First-principles data

| Compound | Space group | Case | Functional | Remark | Result |
|---|---|---|---|---|---|
| monoclinic zirconium oxide | P2_1/c | Cl–Nb complex (Cl(O)–Nb(Zr)), charge -1, spin 1/2, on the O site with 3 Zr at a mean 2.09 Å, about C1 symmetry, nucleus: Zr with 6 O at 2.03 to 2.26 Å and 1 Cl at 2.61 Å, 3.62 Å from the atom with the most spin | r2SCAN on HSE06 geometries | not checked against measurements; the sign means little, as η is near 1 | CQ(⁹¹Zr) -36.0 MHz |
| polar orthorhombic (Pca21) Hf0.5Zr0.5O2 with La on 9.38% of the cation sites and V on 9.38% of the cation sites | - | stress-free, one quasi-random Hf13Zr13La3V3O64 cell, single domain, axis 1 the long one and 3 along the polarization as counted from fluorite | r2SCAN+rVV10 | not checked against measurements; the polar phase is strongly distorted | piezoelectric stress constant e31 -3.61 C m⁻²; piezoelectric stress constant e32 -2.29 C m⁻²; piezoelectric stress constant e15 -0.41 C m⁻²; piezoelectric stress constant e24 0.84 C m⁻² |